Computed values

We ran MS2 on VWTaRu (F4̄3m, no. 216) and found that its ΔH_f is -0.1 eV/atom.
When YZn₂Al (R3̄m, no. 166) is calculated with MS-B86bl (remark: doubtful: it includes the strain energy of another functional's geometry), the ΔH_f is -0.3 eV/atom.
When SrSe₂ (I4/mmm, no. 139) is calculated with PBEsol+D3(BJ) (remark: doubtful: it includes the strain energy of another functional's geometry), the ΔH_f is -1.3 eV/atom.
We ran MACE-MPA-0+D3(BJ) (machine-learned potential) on Ba₂Cu₂O₃ (C2/m, no. 12) and found that its ΔH_f is -1.7 eV/atom.